{"compound": "tetragonal LaPtIn3", "space_group": "I4mm", "method": "r2SCAN", "electric field gradient Vzz at La [×10²¹ V/m²]": 10.3, "asymmetry parameter η of the La EFG tensor": 0.00, "unsigned quadrupole coupling constant (QCC) of La [MHz]": 51.1, "position of the highest-frequency peak in the lanthanum NQR spectrum [MHz]": 10.9}
{"compound": "tetragonal BaNiSn3", "space_group": "I4mm", "method": "r2SCAN", "density of states at the Fermi level with spin-orbit coupling [per eV per atom]": 0.37}
{"compound": "BaIrSn", "space_group": "C2/m", "method": "r2SCAN", "bare conduction-electron plasma energy Ep [eV]": 2.44, "lowest bare plasma energy over all polarisations [eV]": 1.14, "lowest plasmon energy [eV]": 11.04, "opaque-surface solar absorptance α_sol [%]": 52, "T_vis of a 10 nm film [%]": 34, "spectral width of the hyperbolic regime [eV]": 0.00}
{"compound": "trigonal Tl3Mn2GeCl9", "space_group": "P-3m1", "method": "HSE06", "computed band-gap energy [eV]": 3.71}
{"compound": "K5CuAs2", "space_group": "P63/mmc", "method": "r2SCAN+rVV10", "remark": "elastically unstable", "mass density [g cm⁻³]": 2.60}
{"compound": "Cs2SnIBrCl2", "space_group": "I4mm", "method": "r2SCAN+rVV10", "electron DOS mass mde [m_e]": 0.79, "conduction-band effective DOS at room temperature [cm⁻³]": 1.8e+19, "energy difference between the first and second conduction bands [eV]": 0.00, "hole mass [m_e]": 0.25, "m*_DOS,h [m_e]": 0.82, "effective density of states for holes at room temperature [cm⁻³]": 1.9e+19}
{"compound": "rhombohedral Y4Cu2AuZn", "space_group": "R-3m", "method": "r2SCAN", "spectral width of the hyperbolic regime [eV]": 0.00, "average interband ε₂ between 800 and 2500 nm": 33}
{"compound": "cubic BaCaAuBi", "space_group": "F-43m", "method": "r2SCAN+rVV10", "computed band-gap energy [eV]": 0.59}
{"compound": "tetragonal CoNi2Al3", "space_group": "P4/mmm", "method": "r2SCAN", "magnetic ordering (Curie) temperature [K]": 229, "mean-field critical temperature [K]": 296, "θCW [K]": 296, "magnon energy bandwidth [meV]": 286}
{"compound": "Fe(SO4)F", "space_group": "C2/c", "method": "r2SCAN+U shifted to the HSE06 gap", "n (λ = 589 nm, E at 59° to a)": 1.77, "index of refraction for b-polarized light (589 nm)": 1.84, "index of refraction at 589 nm for light polarized 29° from the c-axis": 1.87}
{"compound": "monoclinic Sr2Ag6GaAl", "space_group": "C2/m", "method": "r2SCAN", "per-atom electron population of the occupied Al(3p) states": 3.0, "aluminum 3p band centre (filled states only, Fermi level at zero) [eV]": -2.25}
{"compound": "Y2Co(SO4)2(TeO3)2", "space_group": "P-1", "method": "r2SCAN+U", "B/G ratio": 1.42, "longitudinal acoustic velocity [km s⁻¹]": 4.04, "shear wave velocity [km s⁻¹]": 2.44, "average acoustic velocity [km s⁻¹]": 2.70, "Debye temperature (ΘD) [K]": 330, "glass limit of κ_lat [W/m·K]": 0.84}